First-principles data

At the PBEsol + transition-state theory with r2SCAN vibrations level, the Pd vacancy on Pd-terminated Fe2P-type Pd2Si(11-20) (ideal cut, lowest-energy termination) (remark: the same calculation in r2SCAN missed its lab check on pure metals' adatoms; the vibrations may not be converged with the k-points; this ideal face wouldn't be stable in equilibrium; the crystal distorts easily, so it may depend on the cell; may be far off, as the crystal is nearly unstable) shows a log10 of the surface-defect hopping diffusivity in cm²/s at 300 °C, parallel to [001] of -16.0.

At the DD-PBE0 level, H interstitial in 2:3:1 (In:Ga:Zn) amorphous In-Ga-Zn oxide (mean over sites) (remark: a learned potential made the glass; not checked against measurements; some of its traps are shallow in r2SCAN, and may ionise in a larger cell) shows a (1+/1-) defect level below the bottom of the conduction band of -0.21 eV and a position of the +1/-1 charge-state transition below the conduction band bottom, once each charge state has taken any downhill hop of -0.19 eV.